1. bare Ti(0001), Mo atom (in C4MoO4; bonded to 4 C, and to 2 Ti of the surface) of reacted Mo(CO)6 (split into C4MoO4 (on Ti), C (on Ti), O (on Ti) and CO (on Ti)), coverage 0.84 per nm²: PBEsol ΔSCF on r2SCAN+rVV10 geometries (remark: not checked against measurements; other products may be lower; less sure for a transition metal in a compound) Mo 3d5/2 core-level shift vs. Mo bonded to 6 C in gaseous molybdenum hexacarbonyl (adsorbate-free surface work function added) -2.51 eV
2. clean (111) surface of iridium, Mo atom (in Cl3Mo; bonded to 3 Cl, and to 3 Ir of the surface) of the adsorbed product of the step MoCl4* → MoCl3* + Cl* (earlier: MoCl5 dissociates at its bond to Cl), surface coverage 0.98 nm⁻²: PBEsol ΔSCF on r2SCAN+rVV10 geometries (remark: not checked against measurements; the product may have lower forms; less sure for a transition metal in a compound) Mo 3d5/2 core-level shift vs. Mo bonded to 6 C in gaseous molybdenum hexacarbonyl (adsorbate-free surface work function added) -0.58 eV
3. clean (111) surface of copper, Mo atom (bonded to 4 N) of intact adsorbed Mo(NtBu)2(NMe2)2, surface coverage 0.67 nm⁻²: RPBE ΔSCF on r2SCAN+rVV10 geometries (remark: not checked against measurements; less sure for a transition metal in a compound) core-level Mo 3d5/2 binding-energy shift (relative to Mo bonded to 4 N in gaseous Mo(NtBu)2(NMe2)2, after adding the adsorbate-free surface's work function) -0.59 eV
4. pristine hexagonal La2O3(0001), Mo atom (bonded to 6 F, and to O of the surface) of intact adsorbed MoF6, surface coverage 0.83 nm⁻²: PBEsol ΔSCF on r2SCAN+rVV10 geometries (remark: not checked against measurements; partly dissociated, with a bond stretched by over 18%; at best metastable, as a reacted form is lower; a bond of the surface opens; a little less sure, as it converged slowly; less sure for a transition metal in a compound) Mo 3d5/2 chemical shift referenced to the molybdenum atom bonded to 6 F in the free MoF6 molecule -5.15 eV
5. clean (001) face of HfO2 in the monoclinic phase, Mo atom (bonded to 6 F, and to O of the surface) of intact adsorbed MoF6, surface coverage 0.95 nm⁻²: HSE06 ΔSCF on r2SCAN+rVV10 geometries (remark: not checked against measurements; the surface is metastable, as it has a lower form; partly dissociated, with a bond stretched by over 18%; at best metastable, as a reacted form is lower; a bond of the surface opens; less sure, as electrons probably drifted into a level that the hole pulls down; less sure for a transition metal in a compound) Mo 3d5/2 chemical shift referenced to the molybdenum atom bonded to 6 F in the free MoF6 molecule -3.47 eV
6. clean (110) surface of tantalum, Mo atom (bonded to 6 C, and to 2 Ta of the surface) of intact adsorbed Mo(CO)6, surface coverage 0.81 nm⁻²: PBEsol ΔSCF on r2SCAN+rVV10 geometries (remark: not checked against measurements; less sure for a transition metal in a compound) Mo 3d5/2 core-level shift vs. Mo bonded to 6 C in gaseous molybdenum hexacarbonyl (adsorbate-free surface work function added) -1.87 eV
7. clean (111) surface of nickel, Mo atom (in ClMoO2; bonded to 2 O and Cl, and to Ni of the surface) of reacted MoO2Cl2 (split into ClMoO2 (on Ni) and Cl (on Ni)), surface coverage 1.20 nm⁻²: PBEsol ΔSCF on r2SCAN+rVV10 geometries (remark: not checked against measurements; other products may be lower; less sure for a transition metal in a compound) vacuum-referenced Mo 3d5/2 binding-energy shift (work function of the adsorbate-free surface added) vs. gas-phase MoO2Cl2 (Mo bonded to 2 O and 2 Cl) -4.55 eV
8. hydroxylated (111) surface of bixbyite-type Y2O3 with a bridging OH coverage of 3.1 nm⁻², Mo atom (in ClMoO2; bonded to 2 O and Cl, and to 2 O of the surface) of reacted MoO2Cl2 (split into ClMoO2 (on O and Y) and Cl (on Y)), surface coverage 0.52 nm⁻²: PBEsol ΔSCF on r2SCAN+rVV10 geometries (remark: not checked against measurements; other products may be lower; less sure, as electrons probably drifted into a level that the hole pulls down; less sure for a transition metal in a compound) Mo 3d5/2 binding energy shift with respect to Mo bound to 2 O and 2 Cl atoms in gaseous MoO2Cl2 -3.58 eV
9. α-cristobalite SiO2(101) with 4.9 single silanols per nm², Mo atom (in C8H19MoN2S; bonded to 2 N and S, and to O of the surface) of the adsorbed product of the step O-Mo(NtBu)2(NMe2)* + H2S → O-Mo(NtBu)2(SH)* + HNMe2 (earlier: Mo(NtBu)2(NMe2)2 binds at O-H and loses NMe2 as HNMe2), coverage 0.61 per nm²: r2SCAN ΔSCF on r2SCAN+rVV10 geometries (remark: not checked against measurements; the product may have lower forms; less sure for a transition metal in a compound) core-level Mo 3d5/2 binding-energy shift (relative to Mo bonded to 4 N in gaseous Mo(NtBu)2(NMe2)2) 1.08 eV, initial-state part of the Mo 3d5/2 shift (relative to Mo bonded to 4 N in gaseous Mo(NtBu)2(NMe2)2) 1.48 eV, final-state (screening) part of the Mo 3d5/2 shift (relative to Mo bonded to 4 N in gaseous Mo(NtBu)2(NMe2)2) -0.40 eV
10. bare anatase TiO2(101), Mo atom (bonded to 6 C) of intact adsorbed Mo(CO)6, coverage 0.86 per nm²: PBEsol ΔSCF on r2SCAN+rVV10 geometries (remark: not checked against measurements; less sure for a transition metal in a compound) core-level Mo 3d5/2 binding-energy shift relative to Mo bonded to 6 C in gaseous hexacarbonylmolybdenum -0.32 eV